DFT results

Hf3NbC2N2 [Cm, monoclinic] by PET-MAD-S 1.6 (machine-learned potential) -> formation energy -1.45 eV atom⁻¹
Mo2Co21C6 [Fm-3m, cubic] by PBE -> formation energy 0.06 eV atom⁻¹